Computed values

Within r²SCAN, Na2Zn17 in R-3m (species: Al) is found to have an energy liberated by reaction with solid Al of 0.00 eV per Al atom and a first-step mass gain due to Al uptake of 0.0 %.